When the dissociation of SiHN(C(CH3)(NCH3))(CH3)* into SiN(C(CH3)(NCH3))(CH3)* and H* on Si-terminated NiSi2(111) is calculated with harmonic transition-state theory on optB88-vdW//rev-vdW-DF2 (remark: the same calculation in rev-vdW-DF2 missed its lab check on barriers), the log10 of the forward rate constant in s⁻¹ (200 °C) is 8.1, the log10 of the forward rate constant in s⁻¹ (300 °C) is 8.9, the log10 of the forward rate constant in s⁻¹ (400 °C) is 9.5 and the log10 of the backward rate constant in s⁻¹ (300 °C, per site at unit coverages) is 9.7.

When the reaction Ge-S + HF → Ge-F + H-S of one molecule with one Ge-S bond in glassy GeS2 (molecule-free starting geometry, one bond chosen for a low-lying saddle point: length 2.35 Å, target Ge attached to 2 S, departing S attached to 2 Ge at 83° relative to the bond) is calculated with r2SCAN+rVV10 (remark: a learned potential made the glass), the Bader charge of the attacked Ge is 0.88 e and the Bader charge of the leaving S is -0.76 e.